Relaxed structures from a DFT study of P substituting for Cu at the Σ5 (210)[001] symmetric tilt grain boundary in fcc Cu; one P atom per 0.14 nm² of boundary, pulled along its normal at 0 K with the lateral lattice held, 30-site bicrystal 3.6 Å across at its narrowest with boundaries 12 Å apart

They can include metastable forms, forms that only their symmetry keeps from distorting, and reference structures, such as a clean host or a free molecule. Many lattices were held, and may come from another functional. Learned potentials proposed many of the starting structures, and made any amorphous part.

A periodic cell (28 Cu and 2 P atoms), relaxed in r2SCAN with the lattice held, which leaves a tensile stress of 2.9 GPa along z:
30
Lattice="3.5828 0 0 -1.7914 4.0057 0 0 0 24.735" pbc="T T T"
Cu -0.9 3.582 0.095
Cu 0.893 1.951 0.9
Cu 2.683 0.393 1.707
Cu -0.899 2.807 2.524
Cu 0.892 1.205 3.31
Cu 0.894 3.605 4.145
Cu -0.897 2.006 4.94
Cu 0.895 0.407 5.737
Cu 0.897 2.806 6.571
Cu 2.688 1.204 7.356
Cu -0.894 3.618 8.175
Cu 0.896 2.06 8.982
Cu 2.69 0.429 9.784
P 0.9 1.162 11.128
Cu -0.888 2.823 11.089
Cu 2.69 0.426 12.464
Cu 0.895 2.057 13.268
Cu -0.894 3.614 14.075
Cu 2.688 1.2 14.892
Cu 0.897 2.802 15.677
Cu 0.895 0.402 16.512
Cu 2.685 2.001 17.307
Cu 0.893 3.6 18.105
Cu 0.892 1.201 18.937
Cu -0.899 2.803 19.723
Cu 2.683 0.39 20.541
Cu 0.893 1.947 21.348
Cu -0.901 3.578 22.15
Cu 2.676 1.184 23.443
P 0.889 2.845 23.495

A periodic cell (28 Cu and 2 P atoms), relaxed in r2SCAN with the lattice held, which leaves a tensile stress of 7.5 GPa along z:
30
Lattice="3.5828 0 0 -1.7914 4.0057 0 0 0 25.4771" pbc="T T T"
Cu -0.899 3.594 0.118
Cu 0.894 1.981 0.982
Cu 2.683 0.406 1.812
Cu -0.9 2.837 2.626
Cu 0.891 1.244 3.434
Cu 0.892 3.649 4.299
Cu -0.899 2.059 5.103
Cu 0.892 0.47 5.924
Cu 0.894 2.877 6.775
Cu 2.684 1.287 7.581
Cu -0.898 3.708 8.41
Cu 0.891 2.15 9.243
Cu 2.685 0.545 10.075
Cu -0.896 2.936 11.146
P 0.894 1.274 11.501
Cu 2.687 0.409 12.857
Cu 0.895 2.021 13.72
Cu -0.896 3.596 14.55
Cu 2.687 1.165 15.364
Cu 0.896 2.758 16.171
Cu 0.895 0.352 17.037
Cu 2.686 1.942 17.841
Cu 0.895 3.529 18.661
Cu 0.893 1.122 19.512
Cu -0.897 2.712 20.319
Cu 2.685 0.289 21.147
Cu 0.895 1.848 21.98
Cu -0.898 3.452 22.813
Cu 2.681 1.06 23.876
P 0.892 2.723 24.24

A periodic cell (28 Cu and 2 P atoms), relaxed in r2SCAN with the lattice held, which leaves a tensile stress of 11.4 GPa along z:
30
Lattice="3.5828 0 0 -1.7914 4.0057 0 0 0 26.2191" pbc="T T T"
Cu -0.898 3.575 0.15
Cu 0.894 1.985 1.031
Cu 2.684 0.405 1.895
Cu -0.898 2.841 2.716
Cu 0.892 1.255 3.542
Cu 0.893 3.666 4.435
Cu -0.898 2.081 5.253
Cu 0.893 0.499 6.094
Cu 0.894 2.911 6.967
Cu 2.685 1.329 7.793
Cu -0.898 3.755 8.636
Cu 0.892 2.195 9.491
Cu 2.684 0.606 10.35
Cu -0.898 2.996 11.385
P 0.893 1.332 11.844
Cu 2.687 0.438 13.26
Cu 0.895 2.028 14.14
Cu -0.895 3.608 15.005
Cu 2.687 1.171 15.826
Cu 0.896 2.758 16.652
Cu 0.895 0.347 17.545
Cu 2.686 1.932 18.363
Cu 0.895 3.515 19.204
Cu 0.895 1.102 20.078
Cu -0.896 2.685 20.904
Cu 2.687 0.258 21.746
Cu 0.898 1.818 22.602
Cu -0.894 3.407 23.46
Cu 2.688 1.016 24.495
P 0.896 2.68 24.955

A periodic cell (28 Cu and 2 P atoms), relaxed in r2SCAN with the lattice held, which leaves a tensile stress of 14.3 GPa along z:
30
Lattice="3.5828 0 0 -1.7914 4.0057 0 0 0 26.9612" pbc="T T T"
Cu -0.895 3.508 0.193
Cu 0.899 1.949 1.085
Cu 2.69 0.368 1.975
Cu -0.892 2.806 2.807
Cu 0.9 1.224 3.652
Cu 0.902 3.64 4.568
Cu -0.889 2.057 5.402
Cu 0.902 0.478 6.263
Cu 0.903 2.894 7.157
Cu 2.694 1.314 8.002
Cu -0.889 3.741 8.86
Cu 0.901 2.179 9.732
Cu 2.692 0.594 10.614
Cu -0.891 2.983 11.657
P 0.898 1.323 12.175
Cu 2.689 0.511 13.678
Cu 0.896 2.07 14.569
Cu -0.895 3.65 15.458
Cu 2.686 1.212 16.291
Cu 0.894 2.795 17.137
Cu 0.893 0.378 18.052
Cu 2.684 1.961 18.885
Cu 0.893 3.54 19.745
Cu 0.891 1.122 20.639
Cu -0.899 2.703 21.484
Cu 2.684 0.274 22.341
Cu 0.894 1.837 23.214
Cu -0.897 3.422 24.095
Cu 2.685 1.033 25.139
P 0.896 2.692 25.654

A periodic cell (28 Cu and 2 P atoms), relaxed in r2SCAN with the lattice held, which leaves a tensile stress of 13.8 GPa along z:
30
Lattice="3.5828 0 0 -1.7914 4.0057 0 0 0 27.7032" pbc="T T T"
Cu -0.898 3.019 0.265
Cu 0.893 1.516 1.366
Cu 0.892 3.928 2.115
Cu -0.899 2.365 2.973
Cu 0.893 0.769 3.855
Cu 0.893 3.2 4.739
Cu 2.684 1.622 5.575
Cu 0.893 0.043 6.442
Cu 0.893 2.463 7.331
Cu 2.684 0.884 8.174
Cu -0.899 3.31 9.029
Cu 0.892 1.748 9.912
Cu 2.683 0.159 10.767
Cu -0.9 2.582 11.811
P 0.892 0.978 12.332
Cu 2.7 0.996 14.118
Cu 0.908 2.497 15.222
Cu 0.909 0.085 15.968
Cu 2.699 1.647 16.827
Cu 0.907 3.244 17.709
Cu 0.906 0.813 18.593
Cu -0.885 2.391 19.428
Cu 0.906 3.97 20.297
Cu 0.905 1.551 21.184
Cu -0.886 3.129 22.028
Cu 2.696 0.703 22.884
Cu 0.905 2.264 23.764
Cu -0.886 3.853 24.621
Cu 2.695 1.43 25.665
P 0.904 3.036 26.184

A periodic cell (28 Cu and 2 P atoms), relaxed in r2SCAN with the lattice held, which leaves a tensile stress of 12.6 GPa along z:
30
Lattice="3.5828 0 0 -1.7914 4.0057 0 0 0 28.4453" pbc="T T T"
Cu 1.798 3.06 0.558
Cu 0.007 1.483 1.572
Cu 0.008 3.897 2.318
Cu 1.799 2.33 3.153
Cu 0.009 0.741 4.061
Cu 0.009 3.167 4.911
Cu 1.799 1.594 5.751
Cu 0.007 0.008 6.602
Cu 0.008 2.43 7.495
Cu 1.8 0.844 8.322
Cu 1.799 3.282 9.173
Cu 0.007 1.712 10.03
Cu 1.797 0.108 10.949
Cu 1.798 2.479 11.921
P 0.005 0.853 12.393
Cu -0.001 0.947 14.782
Cu 1.789 2.524 15.797
Cu 1.789 0.111 16.543
Cu -0.003 1.677 17.378
Cu 1.787 3.267 18.286
Cu 1.787 0.841 19.136
Cu -0.003 2.414 19.976
Cu 1.789 4.001 20.828
Cu 1.788 1.579 21.72
Cu -0.004 3.166 22.547
Cu -0.003 0.729 23.399
Cu 1.789 2.299 24.255
Cu -0.001 3.903 25.174
Cu -0.002 1.532 26.143
P 1.791 3.157 26.616

A periodic cell (28 Cu and 2 P atoms), relaxed in r2SCAN with the lattice held, which leaves a tensile stress of 14.1 GPa along z:
30
Lattice="3.5828 0 0 -1.7914 4.0057 0 0 0 29.1874" pbc="T T T"
Cu 1.798 3.089 0.606
Cu 0.007 1.513 1.691
Cu 0.007 3.919 2.419
Cu 1.799 2.355 3.28
Cu 0.009 0.763 4.2
Cu 0.009 3.187 5.059
Cu 1.799 1.613 5.917
Cu 0.008 0.026 6.779
Cu 0.009 2.446 7.684
Cu 1.801 0.859 8.525
Cu 1.802 3.295 9.387
Cu 0.01 1.718 10.252
Cu 1.8 0.118 11.201
Cu 1.8 2.489 12.151
P 0.008 0.87 12.67
Cu -0.001 0.917 15.202
Cu 1.791 2.49 16.286
Cu 1.79 0.084 17.014
Cu -0.001 1.647 17.875
Cu 1.789 3.239 18.796
Cu 1.788 0.815 19.654
Cu -0.003 2.389 20.513
Cu 1.789 3.977 21.373
Cu 1.788 1.556 22.28
Cu -0.005 3.144 23.121
Cu -0.005 0.707 23.983
Cu 1.787 2.284 24.846
Cu -0.005 3.884 25.797
Cu -0.006 1.513 26.746
P 1.787 3.132 27.265

A periodic cell (28 Cu and 2 P atoms), relaxed in r2SCAN with the lattice held, which leaves a tensile stress of 13.2 GPa along z:
30
Lattice="3.5828 0 0 -1.7914 4.0057 0 0 0 27.3322" pbc="T T T"
Cu -0.887 3.07 0.247
Cu 0.905 1.566 1.297
Cu 0.904 3.983 2.06
Cu -0.888 2.418 2.912
Cu 0.904 0.822 3.782
Cu 0.904 3.252 4.666
Cu 2.696 1.674 5.496
Cu 0.904 0.096 6.358
Cu 0.905 2.514 7.242
Cu 2.695 0.937 8.08
Cu -0.887 3.362 8.933
Cu 0.905 1.801 9.809
Cu 2.695 0.213 10.661
Cu -0.886 2.641 11.695
P 0.903 1.03 12.21
Cu 2.69 0.943 13.91
Cu 0.897 2.453 14.948
Cu 0.899 0.036 15.718
Cu 2.69 1.602 16.569
Cu 0.898 3.198 17.435
Cu 0.897 0.77 18.323
Cu -0.894 2.349 19.151
Cu 0.897 3.929 20.014
Cu 0.896 1.512 20.897
Cu -0.895 3.09 21.736
Cu 2.687 0.666 22.588
Cu 0.896 2.228 23.465
Cu -0.894 3.818 24.318
Cu 2.688 1.392 25.349
P 0.899 3.003 25.868

A periodic cell (28 Cu and 2 P atoms), relaxed in r2SCAN with the lattice held, which leaves a tensile stress of 13.1 GPa along z:
30
Lattice="3.5828 0 0 -1.7914 4.0057 0 0 0 27.1467" pbc="T T T"
Cu -0.891 3.141 0.231
Cu 0.901 1.622 1.219
Cu 2.691 0.036 2.013
Cu -0.892 2.473 2.86
Cu 0.9 0.878 3.715
Cu 0.9 3.303 4.608
Cu 2.691 1.722 5.433
Cu 0.899 0.142 6.294
Cu 0.9 2.558 7.176
Cu 2.691 0.979 8.014
Cu -0.891 3.402 8.865
Cu 0.9 1.84 9.741
Cu 2.69 0.251 10.592
Cu -0.892 2.676 11.621
P 0.898 1.059 12.138
Cu 2.687 0.899 13.809
Cu 0.896 2.411 14.819
Cu -0.894 3.997 15.602
Cu 2.689 1.558 16.451
Cu 0.898 3.151 17.311
Cu 0.898 0.722 18.201
Cu -0.893 2.301 19.028
Cu 0.898 3.879 19.889
Cu 0.898 1.46 20.771
Cu -0.893 3.038 21.609
Cu 2.689 0.612 22.461
Cu 0.898 2.172 23.333
Cu -0.892 3.759 24.188
Cu 2.69 1.329 25.217
P 0.9 2.944 25.727

A periodic cell (28 Cu and 2 P atoms), relaxed in PBEsol with the lattice held, which leaves a tensile stress of 3.3 GPa along z:
30
Lattice="3.5692 0 0 -1.7846 3.9905 0 0 0 24.6412" pbc="T T T"
Cu -0.898 3.564 0.073
Cu 0.889 1.933 0.881
Cu 2.672 0.38 1.68
Cu -0.897 2.785 2.498
Cu 0.888 1.189 3.284
Cu 0.889 3.581 4.113
Cu 2.674 1.989 4.909
Cu 0.89 0.396 5.706
Cu 0.891 2.788 6.534
Cu 2.676 1.192 7.321
Cu -0.893 3.598 8.141
Cu 0.89 2.045 8.938
Cu 2.677 0.415 9.748
P 0.892 1.166 11.07
Cu -0.89 2.814 11.073
Cu 2.676 0.424 12.394
Cu 0.89 2.054 13.202
Cu -0.893 3.607 14
Cu 2.675 1.202 14.819
Cu 0.891 2.797 15.605
Cu 0.889 0.405 16.433
Cu 2.673 1.997 17.23
Cu 0.888 3.591 18.027
Cu 0.887 1.198 18.855
Cu -0.898 2.794 19.642
Cu 2.671 0.388 20.462
Cu 0.887 1.94 21.259
Cu -0.899 3.57 22.068
Cu 2.67 1.175 23.382
P 0.886 2.822 23.391

A periodic cell (28 Cu and 2 P atoms), relaxed in PBEsol with the lattice held, which leaves a tensile stress of 8.7 GPa along z:
30
Lattice="3.5692 0 0 -1.7846 3.9905 0 0 0 25.3805" pbc="T T T"
Cu -0.906 3.518 0.081
Cu 0.88 1.903 0.915
Cu 2.664 0.345 1.751
Cu -0.905 2.761 2.578
Cu 0.879 1.177 3.385
Cu 0.88 3.576 4.243
Cu 2.665 1.994 5.058
Cu 0.881 0.412 5.873
Cu 0.882 2.812 6.731
Cu 2.667 1.228 7.538
Cu -0.902 3.644 8.365
Cu 0.881 2.086 9.201
Cu 2.668 0.471 10.035
P 0.884 1.241 11.404
Cu -0.898 2.879 11.391
Cu 2.668 0.471 12.771
Cu 0.882 2.086 13.606
Cu -0.901 3.644 14.442
Cu 2.668 1.228 15.268
Cu 0.883 2.813 16.075
Cu 0.882 0.413 16.933
Cu 2.666 1.995 17.748
Cu 0.881 3.577 18.563
Cu 0.88 1.178 19.421
Cu -0.904 2.762 20.228
Cu 2.665 0.346 21.055
Cu 0.882 1.904 21.891
Cu -0.905 3.519 22.725
Cu 2.661 1.111 24.094
P 0.878 2.748 24.093

A periodic cell (28 Cu and 2 P atoms), relaxed in PBEsol with the lattice held, which leaves a tensile stress of 12.7 GPa along z:
30
Lattice="3.5692 0 0 -1.7846 3.9905 0 0 0 26.1197" pbc="T T T"
Cu -0.904 3.49 0.097
Cu 0.882 1.888 0.952
Cu 2.665 0.326 1.824
Cu -0.904 2.746 2.661
Cu 0.88 1.168 3.487
Cu 0.881 3.572 4.374
Cu 2.666 1.994 5.207
Cu 0.881 0.417 6.04
Cu 0.882 2.821 6.927
Cu 2.667 1.243 7.753
Cu -0.903 3.663 8.59
Cu 0.88 2.1 9.462
Cu 2.666 0.498 10.317
P 0.882 1.282 11.738
Cu -0.901 2.912 11.721
Cu 2.665 0.496 13.157
Cu 0.879 2.097 14.012
Cu -0.904 3.661 14.885
Cu 2.665 1.241 15.72
Cu 0.881 2.82 16.547
Cu 0.88 0.416 17.434
Cu 2.665 1.993 18.267
Cu 0.88 3.571 19.1
Cu 0.879 1.167 19.987
Cu -0.905 2.745 20.813
Cu 2.664 0.325 21.648
Cu 0.881 1.889 22.522
Cu -0.904 3.491 23.377
Cu 2.663 1.074 24.807
P 0.88 2.705 24.796

A periodic cell (28 Cu and 2 P atoms), relaxed in PBEsol with the lattice held, which leaves a tensile stress of 15.5 GPa along z:
30
Lattice="3.5692 0 0 -1.7846 3.9905 0 0 0 26.8589" pbc="T T T"
Cu -0.908 3.613 0.11
Cu 0.876 2.03 1.046
Cu 2.66 0.448 1.931
Cu -0.909 2.876 2.765
Cu 0.876 1.3 3.619
Cu 0.877 3.706 4.528
Cu -0.907 2.129 5.371
Cu 0.877 0.554 6.232
Cu 0.878 2.963 7.127
Cu 2.663 1.387 7.975
Cu -0.906 3.807 8.836
Cu 0.877 2.248 9.709
Cu 2.662 0.666 10.603
Cu -0.906 3.04 11.673
P 0.878 1.39 12.129
Cu 2.664 0.364 13.537
Cu 0.88 1.947 14.477
Cu -0.903 3.53 15.36
Cu 2.665 1.102 16.195
Cu 0.881 2.679 17.048
Cu 0.88 0.273 17.958
Cu 2.665 1.852 18.8
Cu 0.88 3.428 19.662
Cu 0.88 1.02 20.557
Cu -0.905 2.596 21.405
Cu 2.665 0.177 22.266
Cu 0.882 1.737 23.139
Cu -0.904 3.32 24.032
Cu 2.664 0.946 25.104
P 0.88 2.594 25.558

A periodic cell (28 Cu and 2 P atoms), relaxed in PBEsol with the lattice held, which leaves a tensile stress of 14.8 GPa along z:
30
Lattice="3.5692 0 0 -1.7846 3.9905 0 0 0 27.5982" pbc="T T T"
Cu -0.902 3.007 0.239
Cu 0.883 1.502 1.325
Cu 0.882 3.903 2.08
Cu -0.902 2.343 2.945
Cu 0.883 0.754 3.821
Cu 0.883 3.174 4.705
Cu 2.668 1.6 5.544
Cu 0.883 0.026 6.413
Cu 0.884 2.436 7.297
Cu 2.668 0.863 8.146
Cu -0.901 3.278 9.002
Cu 0.884 1.717 9.883
Cu 2.668 0.132 10.745
Cu -0.901 2.55 11.776
P 0.883 0.952 12.296
Cu 2.666 0.973 14.036
Cu 0.881 2.479 15.115
Cu 0.882 0.078 15.874
Cu 2.666 1.639 16.738
Cu 0.881 3.229 17.612
Cu 0.881 0.809 18.497
Cu -0.904 2.384 19.336
Cu 0.881 3.959 20.206
Cu 0.88 1.55 21.089
Cu -0.904 3.125 21.937
Cu 2.665 0.711 22.793
Cu 0.88 2.272 23.675
Cu -0.904 3.859 24.536
Cu 2.665 1.442 25.565
P 0.88 3.04 26.089

A periodic cell (28 Cu and 2 P atoms), relaxed in PBEsol with the lattice held, which leaves a tensile stress of 13.0 GPa along z:
30
Lattice="3.5692 0 0 -1.7846 3.9905 0 0 0 28.3374" pbc="T T T"
Cu -0.01 3.046 0.542
Cu 1.774 1.474 1.543
Cu 1.775 3.876 2.295
Cu -0.01 2.311 3.131
Cu 1.775 0.727 4.029
Cu 1.775 3.143 4.878
Cu -0.01 1.572 5.718
Cu -0.011 3.982 6.569
Cu 1.775 2.402 7.453
Cu -0.01 0.821 8.282
Cu -0.01 3.245 9.133
Cu 1.774 1.676 9.986
Cu -0.011 0.076 10.903
Cu -0.01 2.445 11.854
P 1.774 0.831 12.339
Cu 1.777 0.929 14.711
Cu -0.007 2.502 15.712
Cu -0.008 0.1 16.464
Cu 1.777 1.665 17.3
Cu -0.008 3.248 18.199
Cu -0.008 0.833 19.047
Cu 1.777 2.404 19.888
Cu -0.007 3.985 20.738
Cu -0.008 1.574 21.623
Cu 1.776 3.156 22.452
Cu 1.776 0.731 23.303
Cu -0.008 2.3 24.156
Cu 1.777 3.901 25.072
Cu 1.774 1.531 26.025
P -0.009 3.146 26.509

A periodic cell (28 Cu and 2 P atoms), relaxed in PBEsol with the lattice held, which leaves a tensile stress of 14.7 GPa along z:
30
Lattice="3.5692 0 0 -1.7846 3.9905 0 0 0 29.0767" pbc="T T T"
Cu -0.013 3.074 0.584
Cu 1.772 1.502 1.659
Cu 1.772 3.897 2.394
Cu -0.013 2.335 3.255
Cu 1.773 0.748 4.167
Cu 1.772 3.16 5.024
Cu -0.013 1.589 5.884
Cu 1.771 0.006 6.743
Cu 1.773 2.416 7.642
Cu -0.012 0.833 8.485
Cu -0.011 3.256 9.347
Cu 1.773 1.679 10.209
Cu -0.013 0.084 11.154
Cu -0.012 2.453 12.084
P 1.772 0.844 12.619
Cu 1.775 0.896 15.119
Cu -0.01 2.468 16.196
Cu -0.011 0.074 16.931
Cu 1.774 1.636 17.792
Cu -0.012 3.222 18.704
Cu -0.012 0.81 19.561
Cu 1.773 2.382 20.42
Cu -0.011 3.965 21.28
Cu -0.012 1.555 22.179
Cu 1.773 3.137 23.021
Cu 1.772 0.714 23.883
Cu -0.012 2.291 24.745
Cu 1.773 3.885 25.691
Cu 1.773 1.516 26.619
P -0.012 3.124 27.155

A periodic cell (28 Cu and 2 P atoms), relaxed in PBEsol with the lattice held, which leaves a tensile stress of 16.7 GPa along z:
30
Lattice="3.5692 0 0 -1.7846 3.9905 0 0 0 27.2286" pbc="T T T"
Cu -0.913 3.613 0.124
Cu 0.871 2.042 1.073
Cu 2.654 0.455 1.972
Cu -0.915 2.882 2.811
Cu 0.869 1.305 3.675
Cu 0.87 3.71 4.594
Cu -0.916 2.132 5.447
Cu 0.869 0.554 6.318
Cu 0.87 2.964 7.222
Cu 2.654 1.387 8.081
Cu -0.915 3.806 8.951
Cu 0.868 2.243 9.828
Cu 2.653 0.662 10.74
Cu -0.915 3.032 11.815
P 0.87 1.383 12.297
Cu 2.664 0.375 13.738
Cu 0.88 1.947 14.685
Cu -0.904 3.532 15.584
Cu 2.665 1.106 16.424
Cu 0.881 2.681 17.288
Cu 0.88 0.275 18.208
Cu 2.665 1.853 19.059
Cu 0.881 3.429 19.932
Cu 0.88 1.02 20.835
Cu -0.903 2.595 21.695
Cu 2.666 0.176 22.565
Cu 0.883 1.739 23.441
Cu -0.902 3.318 24.355
Cu 2.665 0.947 25.415
P 0.879 2.598 25.914

A periodic cell (28 Cu and 2 P atoms), relaxed in PBEsol with the lattice held, which leaves a tensile stress of 17.1 GPa along z:
30
Lattice="3.5692 0 0 -1.7846 3.9905 0 0 0 27.4134" pbc="T T T"
Cu -0.915 3.598 0.132
Cu 0.87 2.032 1.084
Cu 2.654 0.445 1.988
Cu -0.915 2.87 2.832
Cu 0.87 1.293 3.701
Cu 0.871 3.701 4.624
Cu -0.914 2.121 5.481
Cu 0.87 0.545 6.359
Cu 0.871 2.953 7.266
Cu 2.655 1.377 8.13
Cu -0.914 3.795 9.005
Cu 0.869 2.231 9.884
Cu 2.654 0.651 10.806
Cu -0.914 3.02 11.878
P 0.871 1.369 12.381
Cu 2.664 0.374 13.838
Cu 0.88 1.94 14.791
Cu -0.904 3.526 15.696
Cu 2.665 1.101 16.539
Cu 0.88 2.678 17.408
Cu 0.88 0.271 18.331
Cu 2.664 1.851 19.188
Cu 0.88 3.427 20.065
Cu 0.88 1.018 20.972
Cu -0.905 2.595 21.837
Cu 2.665 0.176 22.712
Cu 0.881 1.741 23.591
Cu -0.903 3.321 24.513
Cu 2.664 0.952 25.584
P 0.879 2.602 26.089

A periodic cell (28 Cu and 2 P atoms), relaxed in RPBE with the lattice held, which leaves a tensile stress of 3.0 GPa along z:
30
Lattice="3.6801 0 0 -1.84 4.1144 0 0 0 25.4065" pbc="T T T"
Cu -0.925 3.657 0.076
Cu 0.917 1.988 0.901
Cu 2.756 0.388 1.736
Cu -0.924 2.868 2.576
Cu 0.915 1.225 3.384
Cu 0.917 3.691 4.246
Cu 2.757 2.05 5.067
Cu 0.918 0.41 5.888
Cu 0.919 2.876 6.75
Cu 2.758 1.233 7.559
Cu -0.922 3.713 8.399
Cu 0.917 2.114 9.233
Cu 2.759 0.446 10.059
P 0.919 1.19 11.419
Cu -0.917 2.906 11.419
Cu 2.759 0.449 12.779
Cu 0.917 2.118 13.604
Cu -0.922 3.718 14.439
Cu 2.758 1.238 15.279
Cu 0.919 2.88 16.088
Cu 0.917 0.415 16.949
Cu 2.757 2.056 17.77
Cu 0.916 3.697 18.591
Cu 0.915 1.231 19.453
Cu -0.924 2.873 20.262
Cu 2.756 0.393 21.103
Cu 0.917 1.992 21.937
Cu -0.925 3.661 22.763
Cu 2.75 1.199 24.123
P 0.914 2.915 24.122

A periodic cell (28 Cu and 2 P atoms), relaxed in RPBE with the lattice held, which leaves a tensile stress of 6.9 GPa along z:
30
Lattice="3.6801 0 0 -1.84 4.1144 0 0 0 26.1687" pbc="T T T"
Cu -0.925 3.614 0.083
Cu 0.917 1.959 0.934
Cu 2.755 0.354 1.807
Cu -0.925 2.844 2.655
Cu 0.915 1.211 3.485
Cu 0.916 3.683 4.378
Cu 2.756 2.051 5.219
Cu 0.916 0.419 6.059
Cu 0.917 2.891 6.951
Cu 2.756 1.258 7.782
Cu -0.923 3.748 8.63
Cu 0.915 2.143 9.503
Cu 2.756 0.488 10.354
Cu -0.92 2.959 11.748
P 0.917 1.256 11.761
Cu 2.756 0.488 13.166
Cu 0.915 2.143 14.018
Cu -0.923 3.748 14.892
Cu 2.756 1.259 15.739
Cu 0.917 2.892 16.569
Cu 0.916 0.42 17.462
Cu 2.756 2.052 18.303
Cu 0.916 3.685 19.143
Cu 0.915 1.213 20.036
Cu -0.924 2.846 20.867
Cu 2.756 0.356 21.714
Cu 0.917 1.961 22.587
Cu -0.924 3.616 23.439
P 0.915 2.846 24.845
Cu 2.753 1.144 24.854

A periodic cell (28 Cu and 2 P atoms), relaxed in RPBE with the lattice held, which leaves a tensile stress of 9.8 GPa along z:
30
Lattice="3.6801 0 0 -1.84 4.1144 0 0 0 26.9309" pbc="T T T"
Cu -0.922 3.588 0.092
Cu 0.919 1.946 0.969
Cu 2.757 0.335 1.877
Cu -0.922 2.829 2.734
Cu 0.917 1.2 3.586
Cu 0.918 3.677 4.508
Cu 2.758 2.047 5.368
Cu 0.918 0.418 6.228
Cu 0.919 2.895 7.148
Cu 2.76 1.267 8
Cu -0.921 3.759 8.86
Cu 0.918 2.151 9.767
Cu 2.758 0.51 10.64
P 0.917 1.288 12.102
Cu -0.921 2.982 12.066
Cu 2.756 0.498 13.555
Cu 0.916 2.14 14.434
Cu -0.922 3.753 15.341
Cu 2.758 1.261 16.199
Cu 0.919 2.889 17.05
Cu 0.918 0.414 17.973
Cu 2.759 2.045 18.831
Cu 0.919 3.674 19.692
Cu 0.918 1.2 20.614
Cu -0.921 2.828 21.465
Cu 2.758 0.336 22.324
Cu 0.921 1.947 23.232
Cu -0.921 3.587 24.106
Cu 2.756 1.113 25.552
P 0.918 2.806 25.567

A periodic cell (28 Cu and 2 P atoms), relaxed in RPBE with the lattice held, which leaves a tensile stress of 11.9 GPa along z:
30
Lattice="3.6801 0 0 -1.84 4.1144 0 0 0 27.6931" pbc="T T T"
Cu -0.924 3.577 0.11
Cu 0.917 1.95 1.021
Cu 2.755 0.331 1.953
Cu -0.925 2.825 2.82
Cu 0.915 1.199 3.697
Cu 0.917 3.676 4.642
Cu 2.756 2.046 5.521
Cu 0.916 0.416 6.402
Cu 0.917 2.895 7.345
Cu 2.757 1.268 8.222
Cu -0.922 3.761 9.09
Cu 0.916 2.145 10.022
Cu 2.755 0.515 10.93
P 0.915 1.294 12.445
Cu -0.923 2.979 12.403
Cu 2.755 0.514 13.956
Cu 0.915 2.141 14.867
Cu -0.923 3.76 15.8
Cu 2.756 1.267 16.666
Cu 0.917 2.893 17.543
Cu 0.915 0.415 18.488
Cu 2.756 2.045 19.367
Cu 0.916 3.676 20.248
Cu 0.916 1.198 21.192
Cu -0.925 2.825 22.068
Cu 2.755 0.332 22.936
Cu 0.917 1.949 23.868
Cu -0.923 3.579 24.775
Cu 2.753 1.116 26.263
P 0.916 2.8 26.29

A periodic cell (28 Cu and 2 P atoms), relaxed in RPBE with the lattice held, which leaves a tensile stress of 9.8 GPa along z:
30
Lattice="3.6801 0 0 -1.84 4.1144 0 0 0 29.2175" pbc="T T T"
Cu -0.012 3.166 0.525
Cu 1.827 1.546 1.618
Cu 1.828 4.02 2.368
Cu -0.011 2.412 3.231
Cu 1.829 0.774 4.168
Cu 1.83 3.262 5.043
Cu -0.012 1.642 5.909
Cu 1.828 0.009 6.784
Cu 1.829 2.492 7.706
Cu -0.01 0.859 8.556
Cu -0.01 3.359 9.427
Cu 1.829 1.741 10.313
Cu -0.011 0.096 11.274
Cu -0.011 2.53 12.232
P 1.831 0.855 12.696
Cu 1.832 0.933 15.135
Cu -0.008 2.552 16.23
Cu -0.009 0.08 16.978
Cu 1.831 1.688 17.842
Cu -0.01 3.326 18.779
Cu -0.01 0.838 19.654
Cu 1.83 2.457 20.52
Cu -0.009 4.09 21.395
Cu -0.011 1.607 22.318
Cu 1.829 3.238 23.168
Cu 1.829 0.739 24.039
Cu -0.011 2.357 24.925
Cu 1.829 4.002 25.884
Cu 1.826 1.567 26.846
P -0.014 3.245 27.305

A periodic cell (28 Cu and 2 P atoms), relaxed in RPBE with the lattice held, which leaves a tensile stress of 10.8 GPa along z:
30
Lattice="3.6801 0 0 -1.84 4.1144 0 0 0 29.9797" pbc="T T T"
Cu -0.009 3.192 0.604
Cu 1.833 1.574 1.744
Cu 1.833 4.039 2.478
Cu -0.005 2.431 3.369
Cu 1.836 0.793 4.313
Cu 1.837 3.279 5.195
Cu -0.004 1.659 6.077
Cu 1.836 0.025 6.96
Cu 1.837 2.507 7.895
Cu -0.003 0.874 8.755
Cu -0.002 3.373 9.636
Cu 1.838 1.746 10.531
Cu -0.003 0.108 11.52
Cu -0.002 2.543 12.453
P 1.838 0.875 12.955
Cu 1.84 0.919 15.596
Cu -0.001 2.537 16.737
Cu -0.002 0.072 17.472
Cu 1.838 1.68 18.363
Cu -0.003 3.319 19.307
Cu -0.004 0.833 20.189
Cu 1.837 2.453 21.071
Cu -0.002 4.086 21.954
Cu -0.003 1.604 22.889
Cu 1.837 3.237 23.748
Cu 1.837 0.739 24.63
Cu -0.003 2.365 25.525
Cu 1.838 4.003 26.514
Cu 1.838 1.566 27.447
P -0.003 3.234 27.947

A periodic cell (28 Cu and 2 P atoms), relaxed in RPBE with the lattice held, which leaves a tensile stress of 12.6 GPa along z:
30
Lattice="3.6801 0 0 -1.84 4.1144 0 0 0 28.0742" pbc="T T T"
Cu -0.917 3.579 0.118
Cu 0.922 1.962 1.055
Cu 2.759 0.338 1.991
Cu -0.92 2.83 2.864
Cu 0.92 1.203 3.753
Cu 0.921 3.681 4.706
Cu 2.76 2.05 5.595
Cu 0.92 0.42 6.485
Cu 0.92 2.899 7.437
Cu 2.761 1.272 8.325
Cu -0.919 3.764 9.199
Cu 0.919 2.142 10.136
Cu 2.759 0.521 11.069
P 0.917 1.282 12.615
Cu -0.922 2.967 12.589
Cu 2.757 0.518 14.157
Cu 0.918 2.138 15.092
Cu -0.92 3.761 16.029
Cu 2.76 1.268 16.901
Cu 0.92 2.895 17.79
Cu 0.919 0.417 18.743
Cu 2.76 2.048 19.632
Cu 0.92 3.678 20.524
Cu 0.92 1.2 21.475
Cu -0.92 2.826 22.363
Cu 2.759 0.334 23.238
Cu 0.921 1.955 24.173
Cu -0.918 3.577 25.105
Cu 2.764 1.131 26.597
P 0.926 2.815 26.651
